Calculated properties

Formula  Space group  Theory  Remark  Calculated absorption onset relative to the band gap [eV]  Direct-transition absorption onset at α = 10 × 10⁴ cm⁻¹ [eV]  Optical absorption coefficient for vertical transitions at a wavelength of 589 nm [per μm]  Ideal solar cell efficiency for a 0.5 μm thick absorber with direct absorption only [%]
CoRuAsO6  P-31c  r2SCAN+U shifted to the HSE06 gap  -  0.11  2.31  4.6  21.8
HgCdGeSe4  I-4  r2SCAN+rVV10 shifted to the HSE06 gap  -  0.05  2.57  5.0  29.7
Ba2MgB2S6  R-3m  r2SCAN shifted to the HSE06 gap  -  1.76  3.91  0.00  2.8
Cs2Mg2Te3  C2/m  r2SCAN+rVV10 shifted to the HSE06 gap  -  0.73  3.69  0.00  4.2
Cs8Au3I4  C2/m  r2SCAN+rVV10 shifted to the HSE06 gap  -  0.31  3.64  1.4  1.0
Cs3Sc3PaSe8  R-3m  r2SCAN+rVV10 shifted to the HSE06 gap  -  0.22  3.98  2.8  18.0
RbLiSnSe3  P21/m  r2SCAN+rVV10 shifted to the HSE06 gap  -  0.34  2.47  4.3  23.6
AgPS  Pnma  r2SCAN shifted to the HSE06 gap  -  0.27  2.60  2.8  22.1
K2RuO4  Pnma  r2SCAN shifted to the HSE06 gap  -  0.03  2.82  0.00  6.4
AgPdO(PO4)  P-1  r2SCAN shifted to the HSE06 gap  -  0.04  0.73  44  20.8
CoAuO2  R-3m  r2SCAN+U shifted to the HSE06 gap  -  0.98  2.36  0.00  7.8
CuP4S3I  Cmce  r2SCAN+rVV10 shifted to the HSE06 gap  -  0.35  3.42  0.00  7.6
Rb3LaO3  Imma  r2SCAN shifted to the HSE06 gap  -  0.91  4.28  0.00  3.6
K2Ce2MnSe6  C2/m  r2SCAN+rVV10 shifted to the HSE06 gap  -  0.03  1.53  7.4  31.7
Cs2Hg6S7  P42nm  r2SCAN+rVV10 shifted to the HSE06 gap  -  0.05  2.75  5.6  28.8
RbUTaS6  P312  r2SCAN+rVV10 shifted to the HSE06 gap  -  0.16  2.35  3.5  20.9
Na4GaRh3S8  R-3m  r2SCAN shifted to the HSE06 gap  -  0.21  2.77  0.00  13.7
C5H7I3N2  P-1  r2SCAN+rVV10 shifted to the HSE06 gap  -  0.16  2.50  0.00  11.6
Sr2TmMoO6  C2/m  r2SCAN+U shifted to the HSE06 gap  4f levels left out  1.77  3.28  0.46  8.6
NaLiCu2O4  Cm  r2SCAN shifted to the HSE06 gap  -  0.35  3.30  0.00  8.7
Ag3ReBr2F6  C2/m  r2SCAN shifted to the HSE06 gap  -  0.08  2.16  6.6  25.4
UMo5O16  P2  r2SCAN+U shifted to the HSE06 gap  -  0.14  2.36  1.4  23.2
CsRbLi4Sb2  Pmm2  r2SCAN+rVV10 shifted to the HSE06 gap  -  0.56  2.42  2.3  19.2
Ag2HgSnTe3S  Cm  r2SCAN shifted to the HSE06 gap + SOC  -  0.02  1.41  24  11.9